First-principles data

second transition state in the aqueous cleavage of the Si-H bond of SiH2(NH2)-H (a cluster model of hydrogen-rich nitride or polysilazane) by F⁻, 3 further explicit waters, etchant at 1 mol/L, associative path; at this point: H transfer
functional: B3LYP-D4/C-PCM
Si–H_LG distance (LG: leaving group): 1.490 Å
imaginary frequency (absolute value): 1037 cm-1

an extra Mg atom in amorphous WO3, charge +2, Fermi level at mid-gap, mean over cells' lowest sites
functional: HSE06 on r2SCAN geometries
remark: not checked against measurements; a learned potential made the glass
E_sol (ref. free Mg atom): -8.85 eV

dissociation of adsorbed HI into adsorbed H and I on Co/Si-terminated CoSi2(110)
functional: rev-vdW-DF2
remark: this method missed its lab check
transition-state energy relative to the adsorbed reactant: 0.11 eV
transition-state energy relative to the gas-phase reactant: -0.42 eV

β-Ga2O3(010), hydroxylated, terminal OH 5.8 nm⁻², bridging OH 5.8 nm⁻², reaction O-H* + Hf(NMe2)4 → O-Hf(NMe2)3* + HNMe2 (first ligand exchange), 1.37 nm² simulation cell
functional: RPBE//r2SCAN+rVV10
remark: not checked against measurements; a surface atom is also pulled from its site; other bonds change too
energy of the separated products relative to the separated reactants: -0.03 eV
E_des of the gaseous product: -0.19 eV

amorphous In-Ga oxide (In:Ga = 1:5), Ga atom (neighbours O at 1.86, 1.88 and 1.92 Å; H at 1.54 Å; nearest metal Ga at 3.16 Å; 1.54 Å from the defect) at an O vacancy holding one H (charge -1; as H on metal; the missing O was bonded to 1 In and 2 Ga; nearest metals Ga at 1.7 Å, In at 1.9 Å, Ga at 2.1 Å, Ga at 3.1 Å and Ga at 3.6 Å)
functional: r²SCAN
remark: such values missed their lab check; a learned potential made the glass; metals trap two of the electrons, and in HSE06 such forms are almost never as stable as charge +1
gallium-71 quadrupolar coupling C_Q: -23.3 MHz
EFG asymmetry parameter η: 0.52

amorphous SiO2 with 4.1 F per nm², etch step (*O)2SiF2 + ClF3(g) → (*O)SiF3 + *OClF2 (ClF3 breaking the Si-O back bond; once the site has reacted with 1 HF), at the Si that starts bonded to F at 1.56, F at 1.57, O at 1.60 and O at 1.60 Å, whose 1.60 Å bond breaks, 1.45 nm² cell
functional: r2SCAN+rVV10
remark: one patch of a glass that a learned potential made; one site of one small amorphous model; the surface is metastable, as it has a lower form
Si-F distance at the transition state (a bond that the reaction forms): 1.66 Å
O-Cl distance at the transition state (a bond that the reaction forms): 2.05 Å
fluorine–chlorine separation in the transition state for the bond that breaks: 2.22 Å
silicon–oxygen separation in the transition state for the bond that breaks: 1.92 Å

Sb diffusion in Ru (bulk)
functional: RPBE
remark: the same calculation in r2SCAN missed its lab check
energy of substitutional Sb relative to the lowest-energy Sb configuration there: 0.00 eV
energy of the Sb–vacancy pair on the Ru lattice sites above the Sb ground-state configuration there: 2.03 eV

B4 ZnO, zinc-site potassium, charge 0, spin 1/2, about Cs symmetry, nucleus: Zn with 4 O at 1.95 to 1.98 Å, 4.67 Å from the atom with the most spin, mean of 2 alike
functional: r2SCAN on HSE06 geometries
integrated spin magnetization in the atom's Voronoi volume: 0.005 electrons

BP (F-43m), cleavage on the (100) plane, cut between atomic planes 1.13 Å apart, with P outermost on one side and B on the other
functional: r2SCAN+rVV10 on r2SCAN geometries
remark: not checked against measurements
σ_max of the rigid traction–separation curve (estimated at the r²SCAN peak position): 71.7 GPa

GaN, Be(Ga)-P(N) associate, minimum-energy configuration at every charge state
functional: r²SCAN
remark: not checked against measurements
charge-state transition level (0/-1) referenced to the VBM: 0.76 eV
dε(0/-1)/dP, referenced to the VBM: 5 meV/GPa
pressure coefficient of EC − ε(0/-1): 31 meV/GPa

a-InGaZnO (In:Ga:Zn = 3:2:1), O atom (bonded to 2 In and 1 Ga; to 2 In and 2 Ga without the defect; 2.90 Å from the defect) at interstitial H (charge -1; as a hydroxyl; nearest metals Zn at 2.2 Å, Zn at 2.4 Å, Zn at 2.5 Å, In at 3.0 Å and In at 3.1 Å)
functional: r²SCAN
remark: such values missed their lab check; a learned potential made the glass; the structure isn't a minimum in HSE06; it may ionize in a larger cell; metals trap two of the electrons, and in HSE06 such forms are almost never as stable as charge +1
¹⁷O C_Q: 4.48 MHz
EFG asymmetry parameter η: 0.33

*CH3C(CH2)CH3 → *CH3C(CH2)CH2 + *H on Ni2Al3(10-11) (Al-terminated)
functional: harmonic transition-state theory on r2SCAN+rVV10//rev-vdW-DF2
remark: the same calculation in rev-vdW-DF2 missed its lab check on barriers
log10 of the forward rate constant in s⁻¹ at 200 °C: 1.0
log10 of the forward rate constant in s⁻¹ at 300 °C: 3.1
log10 of the forward rate constant in s⁻¹ at 400 °C: 4.6
log10 of the site-normalized backward rate constant in s⁻¹ at unit coverages, 300 °C: 1.4
reactive sticking coefficient at 300 °C (log10): -1.1